Calculated properties

Calculations on polar orthorhombic (Pca21) Hf0.5Zr0.5O2 with Y on 12.5% of the cation sites and W on 6.25% of the cation sites (stress-free, one quasi-random Hf13Zr13Y4W2O64 cell, uniform polarization reversal with the polar and spacer layers swapping roles) with r2SCAN+rVV10 (remark: not checked against measurements) yield a switching barrier of 28.2 meV per formula unit, an energy of the reversed state relative to the start, with the dopants left in place of 4.4 meV per formula unit and a spontaneous polarization (half the charge switched along c) of 47.6 μC/cm².
Calculations on polar orthorhombic (Pca21) Hf0.5Zr0.5O2 with Mg on 6.25% of the cation sites and compensating vacancies on 3.12% of the O sites ((111) film at -2% biaxial strain, one quasi-random Hf15Zr15Mg2O62 cell, uniform polarization reversal through the tetragonal structure) with HSE06 on r2SCAN+rVV10 geometries (remark: not checked against measurements; the tetragonal structure is distorted) yield a switching barrier of 20.2 meV per formula unit.